PET-OMAD-S (machine-learned potential) predicts that tantalum titanium silicide (TaTi$_{3}$Si$_{4}$) [Pmmm, No. 47] (+1.6% biaxial strain parallel to (001), zero out-of-plane strain) has a strain energy of 6.799 meV per atom and a mean in-plane stress σ$_{∥}$ (positive = tensile) of 4.585 GPa.
GFN1-xTB (tight binding) predicts that Bi$_{6}$SeTe$_{5}$ [P3m1, No. 156] (-2% strain applied along the [1$\bar{1}$00] axis) has a strain energy of 1.316 meV per atom and a tension-positive uniaxial stress of -0.692 GPa.
DFT (r2SCAN) predicts that As$_{5}$In$_{8}$P$_{3}$ [Pm, No. 6] (-2% (001) biaxial strain) has a strain energy of 9.472 meV per atom and a mean in-plane stress σ$_{∥}$ (positive = tensile) of -2.808 GPa.
DFT (PBEsol) gives orthorhombic N$_{2}$SiZn (+1.6% (010) biaxial strain) a strain energy of 6.591 meV per atom and a mean in-plane stress σ$_{∥}$ (positive = tensile) of 6.466 GPa.
DFT (PBEsol) gives Ag3Cu3Al2 [R-3m] (-2.4% biaxial strain in the (0001) plane) a strain energy of 13.51 meV per atom and a mean in-plane stress σ$_{∥}$ (positive = tensile) of -6.572 GPa.
DFT (PBE) predicts that Ga3Al2N5 [I-4m2] (+2% uniaxial strain along [100]) has a strain energy of 3.567 meV per atom and a tension-positive uniaxial stress of 5.273 GPa.
DFT (PBEsol) predicts that chalcopyrite AgInSe$_{2}$ (-1% (001) biaxial strain) has a strain energy of 0.728 meV per atom and a mean in-plane stress σ$_{∥}$ (positive = tensile) of -0.430 GPa.
rigid-ion Morse (force field) gives Ba2TiSnO6 [P4/mmm] (+2% biaxial strain in the (001) plane) a strain energy of 8.005 meV per atom and a mean in-plane stress σ$_{∥}$ (positive = tensile) of 4.618 GPa.